Computed values

At the PBE0-D3(BJ) level, gaseous Ti(GeH3)Cl3 shows a r(Ti-Ge) between the central atom and the ligand of 2.579 Å, a r(Ti-Cl) between the central atom and the ligand of 2.167 Å, a q_IAO of the central Ti of 1.10 e and a Bader charge of the central Ti atom of 1.80 e.